Simulation summary

According to harmonic transition-state theory on optB88-vdW//rev-vdW-DF2, the reaction Ru(chd)(CO)3* → Ru(chd)(CO)2* + CO* on Al-terminated RuAl(100) (chd: 1,3-cyclohexadiene) (remark: the same calculation in rev-vdW-DF2 missed its lab check on barriers; an adsorbed state has a lower form, perhaps behind a barrier; DFT didn't follow the whole path) has a log10(k1/s⁻¹), forward step, T = 200 °C of 8.6, a log10(k1/s⁻¹), forward step, T = 300 °C of 9.2 and a log10(k1/s⁻¹), forward step, T = 400 °C of 9.6.
According to harmonic transition-state theory on r²SCAN+rVV10//rev-vdW-DF2, the reaction Ti(N(CH3)2)(NH3)(Cp)* → Ti(N(CH3)2)(NH2)(Cp)* + H* on N/Ti-terminated TiN(100) (remark: the same calculation in rev-vdW-DF2 missed its lab check on barriers) has a log10(k1/s⁻¹), forward step, T = 200 °C of 9.8, a log10(k1/s⁻¹), forward step, T = 300 °C of 10.2, a log10(k1/s⁻¹), forward step, T = 400 °C of 10.5 and a log₁₀(k_−1/s⁻¹), reverse step, per site with θ = 1 for each reacting adsorbate, T = 300 °C of 1.5.
At the harmonic transition-state theory on rev-vdW-DF2 level, HCl* → Cl* + H* on Co/Si-terminated CoSi(100) (remark: this method missed its lab check on barriers) shows a log10(k1/s⁻¹), forward step, T = 200 °C of 12.7, a log10(k1/s⁻¹), forward step, T = 300 °C of 12.7, a log10(k1/s⁻¹), forward step, T = 400 °C of 12.7, a log₁₀(k_−1/s⁻¹), reverse step, per site with θ = 1 for each reacting adsorbate, T = 300 °C of 5.3 and a log10 of the reactive uptake coefficient per gas-surface collision at T = 300 °C of 0.0.
According to harmonic transition-state theory on r²SCAN+rVV10//rev-vdW-DF2, the dissociation of CH₂CHCHCH* into CHCHCHCH* and H* on Si-terminated hexagonal MoSi₂(101̄1) (remark: the same calculation in rev-vdW-DF2 missed its lab check on barriers; the barrier may be far too high, as the path may not begin at the reactant's lowest pose) has a log10(k1/s⁻¹), forward step, T = 200 °C of 5.9, a log10(k1/s⁻¹), forward step, T = 300 °C of 7.1, a log10(k1/s⁻¹), forward step, T = 400 °C of 7.9 and a log₁₀(k_−1/s⁻¹), reverse step, per site with θ = 1 for each reacting adsorbate, T = 300 °C of 4.1.
At the harmonic transition-state theory on rev-vdW-DF2 level, the reaction SiCl2CH3* → SiClCH3* + Cl* on Ir(111) (remark: this method missed its lab check on barriers) shows a log10(k1/s⁻¹), forward step, T = 200 °C of 9.4, a log10(k1/s⁻¹), forward step, T = 300 °C of 9.9, a log10(k1/s⁻¹), forward step, T = 400 °C of 10.2 and a log₁₀(k_−1/s⁻¹), reverse step, per site with θ = 1 for each reacting adsorbate, T = 300 °C of 6.1.
At the harmonic transition-state theory on optB88-vdW//rev-vdW-DF2 level, the reaction cyclo[CCCH(O)CHCH]* → CHCHCCCHO* on Mo(321) (remark: the same calculation in rev-vdW-DF2 missed its lab check on barriers) shows a log10(k1/s⁻¹), forward step, T = 200 °C of 9.0, a log10(k1/s⁻¹), forward step, T = 300 °C of 9.7, a log10(k1/s⁻¹), forward step, T = 400 °C of 10.3 and a log₁₀ of the backward rate constant kb (s⁻¹) at 300 °C of 5.3.
According to harmonic transition-state theory on RPBE//rev-vdW-DF2, the reaction Cu(cyclo[CCHCHCHCH])* → Cu* + cyclo[CCHCHCHCH]* on Al-terminated θ-CuAl2(001) (remark: the saddle has no imaginary mode on a rigid slab; the surface itself rearranges) has a log10(k1/s⁻¹), forward step, T = 200 °C of 10.8, a log10(k1/s⁻¹), forward step, T = 300 °C of 11.1 and a log10(k1/s⁻¹), forward step, T = 400 °C of 11.3.
At the harmonic transition-state theory on rev-vdW-DF2 level, the reaction WO2Cl2* + SiH3* → WO2Cl* + SiH3Cl* on W(110) (remark: this method missed its lab check on barriers; a pose with a barely broken bond is lower) shows a base-10 logarithm of the per-site forward rate constant in s⁻¹ at 200 °C and unit coverages of 1.1, a base-10 logarithm of the per-site forward rate constant in s⁻¹ at 300 °C and unit coverages of 3.2 and a base-10 logarithm of the per-site forward rate constant in s⁻¹ at 400 °C and unit coverages of 4.7.